Calculated properties

Task: estimate the PET-OMat-S (machine-learned potential) result for hexagonal TiHfCAs (space group P6̄m2, no. 187).
Answer: C44 143.4 GPa, polycrystalline Poisson's ratio ν (Hill average) 0.241, longitudinal wave speed cL in a polycrystal 5.865 km s⁻¹, S-wave velocity of the polycrystalline material 3.425 km s⁻¹ and elastic-constant Debye temperature TD 462.0 K

Task: estimate the PET-OMat-S (machine-learned potential) result for Cd2Zn2SeTe3 (space group P3m1).
Answer: C44 14.32 GPa, polycrystalline Poisson's ratio ν (Hill average) 0.322, longitudinal wave speed cL in a polycrystal 3.331 km s⁻¹, S-wave velocity of the polycrystalline material 1.705 km s⁻¹ and elastic-constant Debye temperature TD 180.3 K

Task: estimate the PET-OMAD-S (machine-learned potential) result for tetragonal Zr₂InMg (space group P4/mmm, no. 123).
Answer: C44 67.21 GPa and polycrystalline Poisson's ratio ν (Hill average) 0.290

Q: What does PET-OMAD-S+D3(BJ) (machine-learned potential) give for tetragonal Mg₂Zn₃O₅ (space group I4̄m2, no. 119)?
A: The C44 is 63.38 GPa, the polycrystalline Poisson's ratio ν (Hill average) is 0.367, the longitudinal wave speed cL in a polycrystal is 6.433 km s⁻¹, the S-wave velocity of the polycrystalline material is 2.950 km s⁻¹ and the elastic-constant Debye temperature TD is 436.9 K.

Task: estimate the MACE-MPA-0 (machine-learned potential) result for rhombohedral MgCdZn₂Te₄ (space group R3m, no. 160).
Answer: C44 12.72 GPa, polycrystalline Poisson's ratio ν (Hill average) 0.327, longitudinal wave speed cL in a polycrystal 3.472 km s⁻¹, S-wave velocity of the polycrystalline material 1.761 km s⁻¹ and elastic-constant Debye temperature TD 183.7 K

Q: What does MACE-MPA-0 (machine-learned potential) give for tetragonal LiBaAlSb₂ (space group I4̄m2, no. 119)?
A: The C44 is 14.99 GPa, the polycrystalline Poisson's ratio ν (Hill average) is 0.297, the longitudinal wave speed cL in a polycrystal is 3.326 km s⁻¹, the S-wave velocity of the polycrystalline material is 1.786 km s⁻¹ and the elastic-constant Debye temperature TD is 194.5 K.

Task: estimate the PET-OMAD-S (machine-learned potential) result for hexagonal Ru₂Ge (space group P6̄2m, no. 189).
Answer: C44 106.0 GPa, polycrystalline Poisson's ratio ν (Hill average) 0.352, longitudinal wave speed cL in a polycrystal 5.593 km s⁻¹, S-wave velocity of the polycrystalline material 2.672 km s⁻¹ and elastic-constant Debye temperature TD 371.0 K

Task: estimate the DFT-PBEsol result for Na3TiF7 (space group R3m).
Answer: C44 25.77 GPa, largest normal-mode wavenumber at the simulation cell's Brillouin-zone center 544.7 cm⁻¹, polycrystalline Poisson's ratio ν (Hill average) 0.381, longitudinal wave speed cL in a polycrystal 4.269 km s⁻¹, S-wave velocity of the polycrystalline material 1.875 km s⁻¹ and elastic-constant Debye temperature TD 268.3 K

Q: What does PET-OMat-S (machine-learned potential) give for rhombohedral CoNbO₃ (space group R3̄, no. 148) (remark: not the ground state)?
A: The C44 is 56.72 GPa, the polycrystalline Poisson's ratio ν (Hill average) is 0.354, the longitudinal wave speed cL in a polycrystal is 5.811 km s⁻¹, the S-wave velocity of the polycrystalline material is 2.759 km s⁻¹ and the elastic-constant Debye temperature TD is 408.6 K.

Task: estimate the PET-OMat-S (machine-learned potential) result for rhombohedral LaPdCu₂ (space group R3m, no. 160).
Answer: C44 20.82 GPa, polycrystalline Poisson's ratio ν (Hill average) 0.347, longitudinal wave speed cL in a polycrystal 3.799 km s⁻¹, S-wave velocity of the polycrystalline material 1.839 km s⁻¹ and elastic-constant Debye temperature TD 228.2 K

Q: What does PET-MAD-S 1.6+D3(BJ) (machine-learned potential) give for hexagonal FrLaS₂ (space group P6₃/mmc, no. 194)?
A: The C44 is 15.89 GPa, the polycrystalline Poisson's ratio ν (Hill average) is 0.277, the longitudinal wave speed cL in a polycrystal is 3.506 km s⁻¹, the S-wave velocity of the polycrystalline material is 1.948 km s⁻¹ and the elastic-constant Debye temperature TD is 201.6 K.

Q: What does PET-OMat-S (machine-learned potential) give for MgSnN2 (space group I41/amd)?
A: The C44 is 148.1 GPa, the polycrystalline Poisson's ratio ν (Hill average) is 0.195, the longitudinal wave speed cL in a polycrystal is 6.910 km s⁻¹, the S-wave velocity of the polycrystalline material is 4.253 km s⁻¹ and the elastic-constant Debye temperature TD is 618.6 K.

Task: estimate the MACE-MPA-0 (machine-learned potential) result for TiVP (space group Pmmn) (remark: doubtful).
Answer: C44 121.7 GPa, polycrystalline Poisson's ratio ν (Hill average) 0.272, longitudinal wave speed cL in a polycrystal 8.161 km s⁻¹, S-wave velocity of the polycrystalline material 4.568 km s⁻¹ and elastic-constant Debye temperature TD 640.9 K

Task: estimate the PET-OMAD-S (machine-learned potential) result for tetragonal Pd₄Zn₂GaSn (space group P4/mmm, no. 123).
Answer: C44 68.43 GPa, polycrystalline Poisson's ratio ν (Hill average) 0.397, longitudinal wave speed cL in a polycrystal 4.243 km s⁻¹, S-wave velocity of the polycrystalline material 1.756 km s⁻¹ and elastic-constant Debye temperature TD 240.9 K

Task: estimate the DFT-PBEsol result for SnHfF6 (space group Fm-3m).
Answer: C44 4.29 GPa and polycrystalline Poisson's ratio ν (Hill average) 0.371

Task: estimate the PET-OMat-S (machine-learned potential) result for tetragonal Pt₄ZnGe₂ (space group P4/mmm, no. 123).
Answer: C44 30.23 GPa, polycrystalline Poisson's ratio ν (Hill average) 0.372, longitudinal wave speed cL in a polycrystal 3.903 km s⁻¹, S-wave velocity of the polycrystalline material 1.764 km s⁻¹ and elastic-constant Debye temperature TD 234.5 K